Computed values

When a Cl atom (bonded to Al; one of 3 alike) of intact adsorbed AlCl3 on α-cristobalite SiO2(101) with 2.4 OSiMe3 and 2.4 OH per nm² (coverage 0.61 per nm²) is calculated with r²SCAN+rVV10 (remark: one of several forms of this termination), the bond length Cl-Al is 2.11 Å and the height above the adsorbate-free surface's top heavy atom is -0.5 Å.

When the formation of Cl⁻ and neutral ZrCl₃(py) by DEA to ZrCl₄(py) in the gas phase (py: pyridine) is calculated with ωB97M-V//ωB97X-D3(BJ) (remark: not checked against measurements), the thermochemical threshold energy at 0 K is 1.05 eV.

When a carbon interstitial (Cᵢ) in LaSi₂ (I4₁/amd) is calculated with r²SCAN, the relaxation volume (216-site supercell) is 15.1 Å³, the distance from the defect atom to the nearest Si atom is 1.74 Å and the Bader charge of the C defect atom is -2.62 e.

We ran harmonic transition-state theory on RPBE//rev-vdW-DF2 on SiI₂N(C(CH₃)(NCH₃))(CH₃)* → Me-amd* + SiI₂* on the Ni/Si-terminated NiSi(111) surface (Me-amd: N,N'-dimethylacetamidinate) (remark: the surface itself rearranges; a bond is so stretched that an adsorbate may be little more than its pieces; only an estimate, as no saddle converged) and found that its log10 of the backward rate constant in s⁻¹ (300 °C, per site at unit coverages) is 0.8.

When the aqueous oxidation of the Si-Si bond of SiF-Si across the dimer of a nine-atom cage cut from Si(100) and capped with H (a cluster model of silicon) by HO2⁻ (3 further explicit waters, etchant at 1 mol/L, multistep oxidation) is calculated with ωB97M-V/SMD//B3LYP-D4 (remark: this method missed its lab check), the Gibbs energy of the reactant complex relative to the separated reactants (25 °C) is 17.7 kJ/mol, the Gibbs energy of the first transition state relative to the separated reactants (Si-O forms and H transfer, 25 °C) is 37.1 kJ/mol, the Gibbs energy of the first intermediate relative to the separated reactants (adduct, 25 °C) is -19.5 kJ/mol, the Gibbs energy of the second transition state relative to the separated reactants (Si-Si breaks, 25 °C) is -11.7 kJ/mol, the Gibbs energy of the second intermediate relative to the separated reactants (with the bond broken and a new group on the center, 25 °C) is -25.0 kJ/mol and the Gibbs energy of the third transition state relative to the separated reactants (Si-O forms, O-O breaks and 2 H transfers, 25 °C) is 19.0 kJ/mol.

When a surface Rh atom (bonded to 9 Rh, and to 2 C and Ru of the adsorbate; 0.3 Å above the adsorbate-free surface's top heavy atom) beside intact adsorbed Ru(EtCp)2 on bare Rh(111) slab (coverage 1.01 per nm²) is calculated with r²SCAN+rVV10 (remark: partly dissociated, with a bond stretched by over 18%), the shortest bond length Rh-Rh is 2.65 Å, the longest bond length Rh-Rh is 2.94 Å, the shortest bond length Rh-C (to the adsorbate) is 2.20 Å, the longest bond length Rh-C (to the adsorbate) is 2.24 Å and the bond length Rh-Ru (to the adsorbate) is 2.98 Å.

We ran PBE0-D3(BJ)/SMD//B3LYP-D4 on the aqueous-phase indium–arsenic bond oxidation of In(OH)₂(H₂O)-AsH₂ (a model cluster for InAs) with H₂O₂ as the oxidizing agent and H₃O⁺ present (3 further explicit waters, etchant at 1 mol/L, its parts already together, multistep oxidation) (remark: this method missed its lab check; the change with temperature is unreliable; B3LYP-D4 and ωB97M-V disagree, so the saddle may be misplaced; the metal has fewer neighbors than in many solids, so may react far more easily than its film; the metal may hold too few waters; ωB97M-V's barriers on metals are below measured ones) and found that its log10 of the Eyring rate per bond in s⁻¹ (80 °C, 1 mol/L of preassociated etchant) is -1.8.

When a pseudomorphic Ti film on the bare W-terminated WC(0001) surface is calculated with rev-vdW-DF2 (remark: the same calculation in r2SCAN+rVV10 missed its lab check on wetting), the energy per atom to add monolayer 1 from the unstrained bulk metal (negative if it wets) is -0.32 eV, the energy per atom to add monolayer 2 from the unstrained bulk metal is -0.02 eV, the energy per atom to add monolayer 3 from the unstrained bulk metal is 0.05 eV, the change in surface energy from the first monolayer, against the bulk metal is -0.71 J/m² and the binding energy per atom of the first monolayer against free atoms (positive if bound) is 5.71 eV.

When ZnMe2 adsorbed on Ru(0001), with a quarter layer of O in hcp hollows (2×2) (coverage 0.99 per nm², reacted: split into ZnCH3 (on Ru) and CH3 (on Ru), 1 Zn-C bond opened) is calculated with vdW-DF2 (remark: not checked against measurements; other products may be lower), the reactive adsorption energy from the gas (negative if exothermic) is -1.07 eV.

We ran r²SCAN+rVV10 on the reaction Si-H + NH3 → Si-NH2 + H2 of one molecule with one Si-H bond in a-SiN:H with 20 at.% H (Si₄₄N₆₂H₂₆ model) (at one 1.48 Å bond picked as typical, with the attacked Si bonded to H at 1.48, N at 1.71, N at 1.75 and N at 1.75 Å, and the leaving H to 1 Si) (remark: this method missed its lab check on reaction energies; the glass is a bond-switching model) and found that its free energy of reaction (each gas at 1 bar, with the by-product removed to the gas, 25 °C) is -0.43 eV, its free energy of reaction (each gas at 1 bar, with the by-product removed to the gas, 400 °C) is -0.29 eV and its free energy of reaction (each gas at 1 bar, with the by-product removed to the gas, 900 °C) is -0.16 eV.

When gaseous IrF3⁺ (doublet, cation of: iridium trifluoride) is calculated with B2GP-PLYP-D3(BJ)//ωB97X-D3(BJ) (remark: a ground state's spin is unsure), the electronic energy of the quartet relative to the doublet is 0.02 eV.

When Bi_Cu at the (111) intrinsic stacking fault in Cu (Fm3̄m) is calculated with PBEsol on r²SCAN geometries (remark: not checked against measurements), the segregation energy (on the site nearest the fault plane, negative if bound) is -0.136 eV.